Simulation summary

GGA-PBEsol predicts that Lu-doped wurtzite Al0.83Sc0.17N with Lu on 16.7% of cation sites (stress-free, Al32Sc8Lu8N48 SQS supercell, one configuration) (remark: the same calculation in HSE06 missed its lab check) has a calculated electronic band gap (counting any defect levels) of 3.24 eV.